DFT-r2SCAN gives Zn4Au3Cu4 (Immm, no. 71) an interband ε2 (3 eV) of 8.1 and an interband ε2 (5 eV) of 5.1.
DFT-r2SCAN gives InZnY2 (P4/mmm, no. 123) an interband ε2 (0.5 eV) of 7.4, an interband ε2 (0.75 eV) of 4.4, an interband ε2 (1 eV) of 16, an interband ε2 (1.25 eV) of 31, an interband ε2 (1.5 eV) of 30 and an interband ε2 (2 eV) of 23.